DFT results

According to PBEsol, a neutral Pt vacancy (next to 5 Al, 3 Cu and 3 Pt) in Pt4Cu3Al3 in P3m1 (30-atom cell) has a density of states within about 0.4 eV of the Fermi level of 0.380 states/eV per atom.
According to PBEsol, a neutral Pt vacancy in PtHf$_2$Si$_2$ in No. 127 (40-atom supercell) has a density of states within about 0.4 eV of the Fermi level of 0.391 states/eV per atom.
At the PBEsol level, neutral antisite Ga on the Hf sublattice (site 2 of 2) in GaCuHf$_4$C$_2$ in No. 187 (32-atom supercell) shows a density of states within about 0.4 eV of the Fermi level of 0.446 states/eV per atom.
According to r²SCAN, Co on the Ru site (16-fold site) in Ru$_4$Cr$_9$ in No. 166 (1 of 16 replaced) has a density of states within about 0.4 eV of the Fermi level of 0.989 states/eV per atom.
At the HISS level, Au$_3$Pd$_{13}$ in No. 38 shows a density of states within about 0.4 eV of the Fermi level of 1.021 states/eV per atom.
At the AM05 level, Zn on the Fe site in Ni$_4$PtCo$_2$Fe in No. 47 (1 of 4 replaced) shows a density of states within about 0.4 eV of the Fermi level of 1.165 states/eV per atom, a spin polarisation near the Fermi level of -56.95 %, a net spin moment of the cell of 32.9 μB and a largest spin moment on one atom of 2.661 μB.
According to r²SCAN, neutral antisite Au on the Sn sublattice (site 3 of 4) in Sn$_8$CuAu$_7$ in No. 164 (48-atom supercell) has a density of states within about 0.4 eV of the Fermi level of 0.326 states/eV per atom.
At the r²SCAN level, Ta$_2$MnS$_4$Se$_2$ in No. 156 (remark: not the ground state) shows a density of states within about 0.4 eV of the Fermi level of 0.416 states/eV per atom, a spin polarisation near the Fermi level of -0.49 % and a largest spin moment on one atom of 3.359 μB.
According to PBEsol, a neutral S vacancy in NiTeS2 in R-3m (28-atom cell) has a density of states within about 0.4 eV of the Fermi level of 0.615 states/eV per atom.
At the rVV10 level, NpOI in No. 129 (remark: doubtful) shows a density of states within about 0.4 eV of the Fermi level of 1.454 states/eV per atom and a spin polarisation near the Fermi level of 99.98 %.
At the HSE06 level, GaV$_3$C$_2$ in No. 194 shows a density of states within about 0.4 eV of the Fermi level of 0.380 states/eV per atom.
According to GAM, Ga$_2$NiSc$_6$ in No. 189 has a density of states within about 0.4 eV of the Fermi level of 1.356 states/eV per atom and a largest spin moment on one atom of 0.000 μB.